Calculations on Er₆Ni₂Ga [No. 71] with DFT-r2SCAN yield an interband contribution to ε2 at 3 eV of 12 and an interband contribution to ε2 at 5 eV of 5.6.

Calculations on CaAg2Au8 [C2/m] with DFT-r2SCAN yield an interband contribution to ε2 at 3 eV of 7.4 and an interband contribution to ε2 at 5 eV of 4.9.

With DFT-r2SCAN, we obtain for Zr₅Ga₂Sb₂ [No. 64] an interband contribution to ε2 at 3 eV of 12 and an interband contribution to ε2 at 5 eV of 12.

With DFT-r2SCAN, we obtain for Pd₅Cu₇ [No. 12] an interband contribution to ε2 at 0.5 eV of 51, an interband contribution to ε2 at 0.75 eV of 31, an interband contribution to ε2 at 1 eV of 31, an interband contribution to ε2 at 1.25 eV of 28, an interband contribution to ε2 at 1.5 eV of 23 and an interband contribution to ε2 at 2 eV of 16.